DFT results

Crystal, Space group, Case, Functional, Remark, Result
InSc2N3 (010) surface, Immm, 6.8 Å slab, DFT (PBEsol), -, E_vac − E_VBM 4.09 eV
GeBiScTe4, -, "neutral Sc vacancy in a sheet, 28-atom cell", DFT (PBEsol), "doubtful: the cell, or its vacuum, may be too small for this result", E_vac − E_VBM 5.40 eV
RuTaZr2O8, Imm2, -, DFT (PBEsol), doubtful, density of electronic states g(E) within roughly 0.4 eV on either side of the Fermi level 0.298 states/eV per atom; spin polarization near E_F -68.32 %
Mg3Zn2O5, C2/m, -, DFT (PBEsol), without LO-TO splitting, highest optical phonon frequency at Γ 560 cm⁻¹
La4Se3O4, Amm2, "neutral missing Se atom (5-fold site), 33-atom host supercell, chemical potentials taken from the elemental phases", MACE-MPA-0+D3(BJ) (machine-learned potential), -, E_f 0.99 eV
PtSeTe, P3m1, "neutral Te vacancy, 27-atom cell", PBE+D3(BJ), -, "avg. 1NN radial relaxation around the defect (+ outward, − inward) 0.015 Å; greatest distance moved by any host atom 0.094 Å"
Zn6SeS2Te3, P31m, "Ga incorporated on the Zn sublattice (next to 2 S, 1 Se and 1 Te), sublattice concentration 1/18", DFT (PBEsol), doubtful, total spin moment per cell 0.247 Bohr magnetons; largest local spin magnetic moment μ_spin 0.048 Bohr magnetons
YAlGe, Cmcm, "(010) surface, 15.5 Å film", DFT (PBE), doubtful: it includes the strain energy of another functional's geometry, surface energy 1.24 J/m2